First-principles data

Y2Sc2Cu4O4Te3Se (space group I4mm) was studied in GGA-PBEsol (remark: doubtful: the cell and its end members may not have kept one structure), where its energy of mixing from YScCu2O2Se2 and YScCu2O2Te2 in the P4mm structure equals 9.360 meV/atom.
YScCu2O2TeSe (space group Imm2) was studied in SCAN (remark: doubtful: it includes the strain energy of another functional's geometry), where its energy of mixing from YScCu2O2Se2 and YScCu2O2Te2 in the P4mm structure equals 9.407 meV/atom.